Y3PtIn5 in P-62m, #189
functional: DFT-PBEsol
elastic stiffness c33: 128.4 GPa
elastic stiffness c44: 65.94 GPa
isotropic Poisson ratio (VRH): 0.244
longitudinal wave velocity of the polycrystalline aggregate: 4.244 km/s
transverse wave speed cT in a polycrystalline solid: 2.468 km/s
θD from the mean sound velocity: 285.4 K

Ti4CrGe3 in I4/mcm, #140
functional: DFT (r2SCAN)
elastic stiffness c33: 307.1 GPa
elastic stiffness c44: 67.87 GPa
isotropic Poisson ratio (VRH): 0.269
longitudinal wave velocity of the polycrystalline aggregate: 6.542 km/s
transverse wave speed cT in a polycrystalline solid: 3.679 km/s
θD from the mean sound velocity: 494.0 K

Cd2SeTe in I-42d, #122
functional: DFT-PBEsol
elastic stiffness c33: 57.93 GPa
elastic stiffness c44: 21.20 GPa
isotropic Poisson ratio (VRH): 0.358
longitudinal wave velocity of the polycrystalline aggregate: 3.390 km/s
transverse wave speed cT in a polycrystalline solid: 1.596 km/s
θD from the mean sound velocity: 170.1 K

BaSc2As2 in I4/mmm, #139
functional: DFT-PBEsol
elastic stiffness c33: 63.92 GPa
elastic stiffness c44: 23.63 GPa
isotropic Poisson ratio (VRH): 0.267
longitudinal wave velocity of the polycrystalline aggregate: 4.008 km/s
transverse wave speed cT in a polycrystalline solid: 2.258 km/s
θD from the mean sound velocity: 253.3 K

Pd7SnP2Te2 in I4/mmm, #139
functional: DFT-PBEsol
elastic stiffness c33: 203.0 GPa
elastic stiffness c44: 31.40 GPa
isotropic Poisson ratio (VRH): 0.346

CoCuSn4 in R-3m, #166
functional: DFT-PBEsol
elastic stiffness c33: 119.7 GPa
elastic stiffness c44: 39.12 GPa
isotropic Poisson ratio (VRH): 0.336
longitudinal wave velocity of the polycrystalline aggregate: 4.036 km/s
transverse wave speed cT in a polycrystalline solid: 2.007 km/s
θD from the mean sound velocity: 245.9 K

Ti5Fe4Rh in P4/mmm, #123
functional: DFT-PBEsol
elastic stiffness c33: 328.3 GPa
elastic stiffness c44: 70.59 GPa
isotropic Poisson ratio (VRH): 0.325
longitudinal wave velocity of the polycrystalline aggregate: 6.568 km/s
transverse wave speed cT in a polycrystalline solid: 3.342 km/s
θD from the mean sound velocity: 476.5 K

LaScNi2Si2 in P-3m1, #164
functional: DFT-PBEsol
elastic stiffness c33: 180.1 GPa
elastic stiffness c44: 59.08 GPa
isotropic Poisson ratio (VRH): 0.261
longitudinal wave velocity of the polycrystalline aggregate: 5.995 km/s
transverse wave speed cT in a polycrystalline solid: 3.409 km/s
θD from the mean sound velocity: 438.1 K

Hf2MoSi2 in P4/mbm, #127
functional: DFT-PBEsol
elastic stiffness c33: 274.2 GPa
elastic stiffness c44: 146.9 GPa
isotropic Poisson ratio (VRH): 0.231
longitudinal wave velocity of the polycrystalline aggregate: 5.767 km/s
transverse wave speed cT in a polycrystalline solid: 3.410 km/s
θD from the mean sound velocity: 443.4 K

TiPd2In in P63/mmc, #194
functional: DFT-PBEsol
elastic stiffness c33: 250.0 GPa
elastic stiffness c44: 32.22 GPa
isotropic Poisson ratio (VRH): 0.364
longitudinal wave velocity of the polycrystalline aggregate: 4.805 km/s
transverse wave speed cT in a polycrystalline solid: 2.223 km/s
θD from the mean sound velocity: 290.2 K

LaYSbBi in R3m, #160
functional: hybrid DFT (HSE06)
elastic stiffness c33: 86.88 GPa
elastic stiffness c44: 46.91 GPa
isotropic Poisson ratio (VRH): 0.253

CsRbCd2Sb2 in P4mm, #99
functional: DFT (r2SCAN)
elastic stiffness c33: 25.07 GPa
elastic stiffness c44: 6.19 GPa
isotropic Poisson ratio (VRH): 0.279
longitudinal wave velocity of the polycrystalline aggregate: 2.497 km/s
transverse wave speed cT in a polycrystalline solid: 1.383 km/s
θD from the mean sound velocity: 138.8 K